Crystal	Symmetry	System	Method	Remark	Calculated band-gap energy [eV]	observed
cubic Ga12Y	Fm-3m	-	LDA	-	0.00	-
V9MoW	Cm	at 3 GPa	PBEsol	-	0.00	-
scheelite-type HfGeO4	-	[110]–[001] shear strain: +6.75%	HSE06	-	6.20	-
AgCu2MnSe4	Fmm2	-	HSE06	-	0.00	-
trigonal PtSnTiS6	P3m1	biaxial ε_∥ = +1.6%, (0001) plane	HSE06	-	0.93	-
CsSnI2Br	Pmmm	-	HSE06@PBE	-	2.05	CsSnI2Br (phase not stated): optical gap = 1.37 eV (Tauc plot)
trigonal Ho2CN2O2	P-3m1	at p = 20 GPa	HSE06	doubtful: the cells may be in different spin or electronic states, so their differences needn't come from the stated change	5.01	-
monoclinic Sn2Al2TeSe	P2/m	-	r2SCAN+rVV10	-	0.00	-
orthorhombic Al2Co3Mn	Cmmm	at p = 8 GPa	r2SCAN	-	0.00	-
trigonal GaIn6ScN8	P3m1	-	SOGGA11-X	-	3.01	-
triclinic C52H32N6	P-1	at p = 0.5 GPa	DD-RSH-CAM	-	3.65	-
TiNb3Pd12	P-3m1	-	HSE06	-	0.00	-
trigonal TaMoTiC3	P3m1	at p = 4 GPa	HSE06	-	0.00	-
Fe6GaGe	P4/mmm	+1.5% biaxial strain in the (001) plane	rSCAN	-	0.00	-
monoclinic SnLi2GeSe4	Cm	-	HSE06	-	2.04	-
MgCrF5	C2/c	on the lattice of MnCrF5	HSE06	-	4.74	-
rhombohedral CS2	R-3c	at p = 1 GPa	GW (G₀W₀@r2SCAN)	-	5.35	-
monoclinic VZrSnTe6	Cm	-	rVV10	-	0.00	-
cubic GeTe	Pm-3m	-	LDA	-	0.00	GeTe (amorphous): optical gap = 0.7 eV (298 K, Tauc extrapolation, optical absorption)
monoclinic HgSn2Pb3Te6	C2/m	-	HSE06	-	0.00	-
orthorhombic Zr4As3O	Cmmm	-	SOGGA	-	0.00	-
orthorhombic MoTa4Si3	Cmmm	at p = 2 GPa	PBEsol	-	0.00	-
cubic Co8Mn4VTa3	Pm-3m	-	r2SCAN	-	0.00	-
monoclinic InCrTe4	P2/m	[010] axis strained uniaxially by -4.5%	PBEsol+DMFT	-	0.00	-
rhombohedral Al2Cr5CN2	R-3m	constrained to the Ti5Al2CN2 lattice	PBEsol+DMFT	-	0.00	-
monoclinic C2H7ClN4O5	P21/c	at p = 2 GPa	HSE06+D3(BJ)	-	6.60	-
C6H11NSe5	P1	at 8 GPa	optB88-vdW	-	1.00	-
Mg2Sc2O5	P63/mmc	-1.5% uniaxial strain along [1-100]	PBEsol	-	2.82	-
triclinic C16H12N2O8PtS4	P-1	at p = 6 GPa	HISS+SOC	-	2.13	-
orthorhombic POBr3	Pmn21	constrained to the POCl3 lattice	HSE06+D3	-	4.64	-
Cs2InBiI6	R3	-	mBEEF	-	0.52	-
monoclinic Cu11Co	C2/m	biaxial ε_∥ = +4.5%, (010) plane	PBEsol	-	0.00	-